Task: estimate the r2SCAN result for Rh on Y's site in rhombohedral YOF in R-3m.
Answer: Bader charge on Rh for defect charge state q = +3 1.99 e, Bader charge on Rh for defect charge state q = +2 1.81 e, Bader charge on Rh for defect charge state q = +1 1.62 e, Bader charge on Rh for defect charge state q = 0 1.40 e, Bader charge on Rh for defect charge state q = -1 0.95 e and Bader charge on Rh for defect charge state q = -2 0.49 e

Q: What does r2SCAN give for Rh on Al's site in luzonite Ga3AlAs4 in P-43m (an ordered alloy)?
A: The Bader charge on Rh for defect charge state q = +2 is -0.05 e, the Bader charge on Rh for defect charge state q = +1 is -0.04 e and the Bader charge on Rh for defect charge state q = -2 is -0.15 e.

Task: estimate the r2SCAN result for Rh on Nb's site in B-Nb2O5 in C2/c (remark: this charge state isn't settled).
Answer: Bader charge on Rh for defect charge state q = +4 1.96 e

Task: estimate the r2SCAN result for Rh substituting for Zr in ZrHfO4 in #65.
Answer: Bader charge on Rh for defect charge state q = -5 -0.18 e